First-principles data

an O vacancy near the interface of amorphous SiO2 on amorphous InGaZnO4 (5.6 Å into the amorphous SiO2 from interface 1, at a site bonded to 2 Si) was studied in HSE06 (remark: one site in one model), where its total spin magnetic moment (q = 0) equals 0.00 μB and its smallest Si-Si interatomic distance across the vacant site (charge state 0) equals 2.43 Å. A Ga atom (bonded to 4 O at 1.82 to 1.91 Å) in InGaZnO4 (amorphous, quench rate = 3 K/ps) (defect-free quenched configuration #7) was studied in r2SCAN (remark: such values missed their lab check; a learned potential made the glass), where its ⁷¹Ga C_Q equals 14.0 MHz and its quadrupolar asymmetry equals 0.37. the C54 TiSi2(001) / 4 atomic planes of hcp Ti(0001) / bcc Mo(110) junction (bottom/middle/top, coincidence cell of 7:19:21 surface cells, strained by ≤ 2.9%, close-packed rows at 11° (middle vs bottom) and 0° (top vs middle), c > b > a) was studied in r2SCAN + Landauer transport (remark: this method missed its lab check on sharp joins of pure metals; an idealized interface; a lower structure may exist), where its specific resistance for spin-up electrons equals 8.64 fΩ m² and its specific resistance for spin-down electrons equals 8.31 fΩ m². Within rev-vdW-DF2, gaseous GaC7ClH18N2, the monomer of Ga2(C7H17N2)2Cl2H2 (C7H17N2 has SMILES CN(C)CC(C)(C)C[NH-]) (from the crystal with space group P21/c, 2 formula units per primitive cell) is found to have a dipole moment of 4.76 D. LiTaO3 in R3c, no. 161 (LiNbO3-type, uniaxial tension along [10-1-1], other stress components relaxed) was studied in RPBE, where its true tensile stress σ at ε = 1% equals 1.62 GPa, its true tensile stress σ at ε = 2.5% equals 3.40 GPa, its true tensile stress σ at ε = 5% equals 5.10 GPa, its true tensile stress σ at ε = 6.2% equals 5.30 GPa and its true tensile stress σ at ε = 7.5% equals 5.16 GPa. Within r2SCAN, an In atom (bonded to 4 O; 3.19 Å from the defect) at an O vacancy holding two H (charge 0; as two H on metals; the missing O was bonded to 2 In and 1 Ga; nearest metals Ga at 1.8 Å, In at 2.1 Å, Zn at 3.0 Å, In at 3.2 Å and Zn at 3.4 Å) in amorphous In-Ga-Zn oxide (In:Ga:Zn = 5:1:6) (remark: not checked against measurements; a learned potential made the glass; includes a lasting rearrangement of the glass; with the core hole its sign may differ) is found to have an initial-state ΔBE(In 1s) vs. the In mean in the defect-free film of 0.37 eV and a ΔEB(In 1s, initial state) with respect to the same site in the defect-free cell of -0.20 eV. the breaking of the Al-O bond in a cluster model of Al2O3, Al(OH)2(H2O)-OAl(OH)2(H2O), on reaction with HBr in the aqueous phase (extra explicit H2O: 3, etchant: 1 mol/L, preassociated, pathway: direct, no adduct) was studied in PBE0-D3(BJ)/SMD//B3LYP-D4 (remark: this method missed its lab check; the change with temperature is unreliable; the metal has fewer neighbors than in many solids, so may react far more easily than its film; the metal may hold too few waters; ωB97M-V's barriers on metals are below measured ones; forms with a further bridge, which can be much lower, were left out), where its per-bond log10 TST rate (rate in s⁻¹) for 1 M preassociated etchant at T = 80 °C equals 4.9. Tetrakis(tert-butoxo)hafnium adsorbed on a full inhibitor layer of butylphosphonic acid (bound by BuPO3H2 → PC4H10O3* + ½ H2; 5.7 per nm²) on bare Ru(0001) surface (A = 1.57 nm² per cell) was studied in transition-state theory on r2SCAN+rVV10 (remark: not checked against measurements; the reference layer relaxed to a lower form; with estimated vibrations), where its log10 of the rate constant for non-dissociative desorption in s⁻¹ at 150 °C equals 11.6.